* clean Ru(0001) surface, HfCl4 adsorbed on a full inhibitor layer of butanethiol (bound by BuSH → C4H9S* + ½ H2; 5.7 per nm²), 1.57 nm² supercell: rev-vdW-DF2//r2SCAN+rVV10 (remark: not checked against measurements) energy of molecular adsorption, with negative values meaning bound -0.30 eV
* amorphous HfO2 with 6.7 OH/nm², H2O adsorbed on a full inhibitor layer of butanethiol (bound by BuSH + OH* → C4H9S* + H2O; 3.3 per nm²), 1.19 nm² supercell: HSE06-D3(BJ)//r2SCAN+rVV10 (remark: r2SCAN+rVV10 missed its lab check on layers' densities and losses; one patch of a glass that a learned potential made) energy of molecular adsorption, with negative values meaning bound -0.55 eV
* NH2/NH-terminated amorphous Si3N4 (4.3 NH2/nm², 4.3 NH/nm²), bis(tert-butylimido)bis(dimethylamido)molybdenum adsorbed on a full inhibitor layer of acetic acid (bound by AcOH + NH2* → C2H3O2* + NH3; 4.3 per nm²), less one molecule per cell,, 1.16 nm² supercell: optB88-vdW//r2SCAN+rVV10 (remark: not checked against measurements; one patch of a glass that a learned potential made; the slab has a lower form) energy of molecular adsorption, with negative values meaning bound -1.27 eV
* amorphous SiO2 with 4.1 OH/nm², W(CO)6 adsorbed on a full inhibitor layer of (dimethylamino)trimethylsilane (bound by SiMe3(NMe2) + H* → SiC3H9* + C2H7N; 2.8 per nm²), 1.45 nm² supercell: ωB97M-V//r2SCAN+rVV10 (remark: not checked against measurements; one patch of a glass that a learned potential made; the slab has a lower form) energy of molecular adsorption, with negative values meaning bound -0.61 eV
* amorphous Al2O3 with 7.2 OH/nm², trimethylgallium adsorbed on a full inhibitor layer of aniline (bound by aniline + OH* → C6H6N* + H2O; 4.5 per nm²), less one molecule per cell,, 1.11 nm² supercell: r2SCAN+rVV10 (remark: not checked against measurements; one patch of a glass that a learned potential made; the slab has a lower form) energy of molecular adsorption, with negative values meaning bound -0.94 eV
* monoclinic ZrO2(-111), hydroxylated (4.5 bridging OH per nm²), dimethylbis(methylcyclopentadienyl)hafnium adsorbed, 1.33 nm² supercell: r2SCAN+rVV10 (remark: not checked against measurements) energy of molecular adsorption, with negative values meaning bound -1.12 eV
* bare Cu(111), tetraisopropoxohafnium adsorbed on a full inhibitor layer of butanethiol (bound by BuSH → C4H9S* + ½ H2; 6.1 per nm²), less one molecule per cell,, 1.48 nm² cell: r2SCAN+rVV10 (remark: not checked against measurements) energy of molecular adsorption, with negative values meaning bound -0.91 eV
* TiN (100), bare, H2O adsorbed on a full inhibitor layer of acetylacetone (enol) (bound by Hacac → C5H7O2* + ½ H2; 3.4 per nm²), 1.78 nm² supercell: RPBE//r2SCAN+rVV10 (remark: r2SCAN+rVV10 missed its lab check on layers' densities and losses) energy of molecular adsorption, with negative values meaning bound -0.20 eV
* bare Mo(110), MoCl5 adsorbed on a full inhibitor layer of thiophene (bound by thiophene → C4H4S*; 2.6 per nm²), less one molecule per cell,, 1.54 nm² cell: optB88-vdW//r2SCAN+rVV10 (remark: not checked against measurements) energy of molecular adsorption, with negative values meaning bound -3.68 eV
* disordered RuO2 layer on Ru(0001), with 3.8 OH per nm² (a model of ruthenium's native oxide), tricarbonyl(trimethylenemethane)ruthenium adsorbed on a full inhibitor layer of (dimethylamino)trimethylsilane (bound by SiMe3(NMe2) + H* → SiC3H9* + C2H7N; 2.5 per nm²), less one molecule per cell,, 1.57 nm² cell: r2SCAN+rVV10 (remark: not checked against measurements; one patch of a glass that a learned potential made) energy of molecular adsorption, with negative values meaning bound -0.70 eV
* clean W(110) surface, Mo(CO)6 adsorbed on a full inhibitor layer of trimethoxy(propyl)silane (bound by Si(nPr)(OMe)3 → SiC5H13O2* + CH2O* + ½ H2; 2.0 per nm²), 1.48 nm² supercell: optB88-vdW//r2SCAN+rVV10 (remark: not checked against measurements) energy of molecular adsorption, with negative values meaning bound -0.81 eV
* OH-covered Cu2O(100) (5.6 bridging OH per nm²), a model for native Cu oxide, tricarbonyl(cycloheptatriene)molybdenum adsorbed, 1.43 nm² supercell: HSE06-D3(BJ)//r2SCAN+rVV10 (remark: not checked against measurements) energy of molecular adsorption, with negative values meaning bound -1.07 eV